DFT results

We ran PET-OMat-S (machine-learned potential) on Zr3Ir6Fe2Co [C2/m] and found that its ΔEf is -0.52 eV atom⁻¹.

We ran PET-MAD-S 1.6 (machine-learned potential) on Ca3W2N6 [I4/mmm] and found that its mean atomic volume is 13.4 Å3/atom.

When BaIn2SnO6 [R3] is calculated with SevenNet-l3i5 (machine-learned potential) (remark: without LO-TO splitting), the ω_max(Γ) is 615 cm⁻¹.

We ran r2SCAN on LaNiCuSi2 [I-4m2] and found that its N(E) within ~0.2 eV of EF is 0.422 states/eV per atom, its direction-averaged Drude plasma frequency is 5.151 eV, its free-carrier plasma energy in the ab plane is 4.759 eV, its intraband plasma frequency ωp (E ∥ c) is 5.856 eV, its direction-averaged resistivity scaling figure of merit (ρ0λ) is 12.15 10⁻¹⁶ Ω m² and its ab-plane ρ × λ is 14.04 10⁻¹⁶ Ω m².